First-principles data

r²SCAN run on MgCd₂Zn₂Se₅ [Imm2] finished: ΔEf = -0.92 eV atom⁻¹
PET-MAD-S 1.6+D3(BJ) (machine-learned potential) run on SbScF6 [R-3] (remark: doubtful: it relaxed to a cell whose proportions differ from the given one's by over 8%) finished: c44 = 34.36 GPa, Poisson's ratio (Voigt–Reuss–Hill average) = 0.155, polycrystalline longitudinal elastic wave velocity vl = 3.280 km/s, shear sound speed (polycrystalline) = 2.095 km/s, θD from the mean sound velocity = 276.5 K